Simulation summary

With r²SCAN+D3(BJ), we obtain for a sheet of tolbachite (CuCl2) (C2/m) (1 layer) a highest spin moment of any atom of 0.579 μ_B.
Calculations on a Pb_Al center in cubic AlP (1/16 substitution) with PBEsol yield a highest spin moment of any atom of 0.102 μ_B.
Calculations on VTiO₃ (R3c) with WC (remark: not the ground state) yield a highest spin moment of any atom of 1.804 μ_B.
Calculations on the (100) surface of beta-MnO2 (P42/mnm) (4.5 Å film) with PBEsol (remark: not the ground state) yield a highest spin moment of any atom of 2.783 μ_B.
Calculations on a v_Al⁰ center in AlGa₃N₄ (Amm2) (supercell of 32 atoms) with SCAN yield a highest spin moment of any atom of 0.530 μ_B.
Calculations on MnMgTe₂ (P3m1) with PBE yield a highest spin moment of any atom of 4.269 μ_B.
Calculations on a neutral Pb vacancy in SnPb2Si3Ge6 (P31m) (36-atom cell) with LDA yield a highest spin moment of any atom of 0.000 μ_B.
With vdW-DF, we obtain for CrF3 (R-3c) a highest spin moment of any atom of 2.755 μ_B. In experiments on it, the ordered moment is 3 μB (rhombohedral VF3 type, for Cr, neutron diffraction).
Calculations on the (010) surface of TaTiO4 (Cmmm) (6.8 Å film) with PBE yield a highest spin moment of any atom of 0.742 μ_B.
Calculations on a sheet of Cr2Se2Te (R3m) (1 layer) with LDA yield a highest spin moment of any atom of 3.007 μ_B.
With revPBE, we obtain for Au₂Pd₂PtNi₃ (Fmm2) a highest spin moment of any atom of 0.749 μ_B.
With PBEsol, we obtain for an Ag_Si center in SiO₂ (P6₃22) (1/12 substitution) (remark: doubtful: the cell's symmetry or starting geometry may have kept it from a lower structure) a highest spin moment of any atom of 0.822 μ_B.